Simulation summary

| Formula | Space group | Method | Volume per atom [A^3/atom] |
|---|---|---|---|
| monoclinic Al₃Sc₄Y₂C₃ | #15 | DFT (r2SCAN) | 18.3 |